{"formula": "F6 Pb1 Rb2 Zn1", "sg": "Fm-3m", "xc": "hybrid DFT (HSE06)", "calculated widest gap near the Fermi level [eV]": 5.473, "calculated gap between filled and empty levels [eV]": 5.473}
{"formula": "F2 Mn1 S2 Sr2", "sg": "P-4m2", "xc": "DD-RSH-CAM", "calculated widest gap near the Fermi level [eV]": 4.693, "calculated gap between filled and empty levels [eV]": 4.693, "largest spin moment on one atom [μB]": 4.449}
{"formula": "In1 K1 P1", "sg": "C2/m", "case": "neutral indium vacancy defect, simulation box of 36 atoms", "xc": "r2SCAN+D4", "remark": "doubtful", "net spin moment of the cell [μB]": 0.500, "largest spin moment on one atom [μB]": 0.136}
{"formula": "Sb3 Sn1 Te6", "sg": "Cm", "case": "free-standing 2D crystal, 2 ML", "xc": "HISS", "density of states within about 0.2 eV of the Fermi level [states/eV per atom]": 0.278}
{"formula": "ordered Mg0.5Zn0.5Ag", "sg": "Fm-3m", "case": "substitutional calcium on the magnesium site, sublattice concentration 1/8", "xc": "DFT (LDA)", "remark": "doubtful: it includes the strain energy of another functional's geometry", "substitution energy [eV]": 0.38}
{"formula": "Zr4MnRh3", "sg": "P4/mmm", "case": "(110) surface, 6.8 Å film", "xc": "MACE-MPA-0 (machine-learned potential)", "surface energy [J/m²]": 1.56}
{"formula": "Al4 Ca2 Ga3 In1", "sg": "P-4m2", "xc": "DFT (r2SCAN)", "density of states within about 0.4 eV of the Fermi level [states/eV per atom]": 0.249}
{"formula": "L12 TiRh3", "xc": "DFT-PBEsol", "calculated band gap [eV]": 0.00, "expt.": "band gap 0 eV (a metal, no gap)"}
{"formula": "Cs1 Rb1 Te3", "sg": "Cmc21", "xc": "PET-OMat-S (machine-learned potential)", "lowest optical phonon at the zone centre (negative if imaginary) [cm⁻¹]": 29.86}
{"formula": "MgPdNiO4", "sg": "Imma", "xc": "BLYP", "density of states within about 0.4 eV of the Fermi level [states/eV per atom]": 0.349, "spin polarisation near the Fermi level [%]": 26.85, "largest spin moment on one atom [μB]": 1.458}
{"formula": "Ga3 In4 Sb7", "sg": "Imm2", "case": "neutral gallium vacancy defect (site 2 of 3), 28-atom cell, chemical potentials of the pure elements", "xc": "hybrid DFT (HSE06)", "remark": "doubtful: it includes the strain energy of another functional's geometry", "formation energy [eV]": 2.97}
{"formula": "NbIr2", "sg": "I41/amd", "case": "(001) surface, 12.0 Å film", "xc": "DFT (r2SCAN)", "work function [eV]": 4.97}